rev-vdW-DF2 predicts that the surface step CHCHCHCCCHO* + O* → CHCHCHCCCO* + OH* on the (10-11) face of ruthenium (remark: this method missed its lab check) has an activation barrier with respect to the separately adsorbed reactants of 1.92 eV. RPBE//rev-vdW-DF2 gives the reaction Mo(PhEt)* + O* → Mo* + cyclo[C(CH2CH3)(O)CHCHCHCHCH]* on Mo(110) (PhEt: ethylbenzene) (remark: the saddle is only one stage's, and another may be higher; the barrier may be far too high, as the path may not begin at the reactant's lowest pose; DFT didn't follow the whole path) an activation barrier with respect to the separately adsorbed reactants of 2.90 eV.